Calculated properties

HSE06 on r2SCAN geometries predicts that an O atom (bonded to 2 Ga and 1 Zn; 2.00 Å from the defect) at interstitial H (charge +1; as a hydroxyl; nearest metals Zn at 2.3 Å, Zn at 2.4 Å, In at 2.5 Å, Ga at 2.7 Å and Ga at 3.4 Å) in InGaZnO4 in a low-density amorphous state at 5.53 g/cm³ (remark: such values missed their lab check; a learned potential made the glass) has a ¹⁷O quadrupolar coupling constant C_Q of 4.15 MHz.